First-principles data

## Ti4C2AsP (P-6m2)
r²SCAN-L results
average volume per atom: 13.0 Å^3/atom

## ZnAuMo (P4mm)
MS1 results
average volume per atom: 15.2 Å^3/atom

## CrGe4 (Im-3m)
AM05 results
average volume per atom: 17.7 Å^3/atom

## AuNO2F6 (P2/m), at 1 GPa
PBEsol+D3(BJ) results
average volume per atom: 12.1 Å^3/atom